DFT results

Q: What does r2SCAN give for Mn2Zr3S8 (C2/m)?
A: The compression modulus is 59 GPa.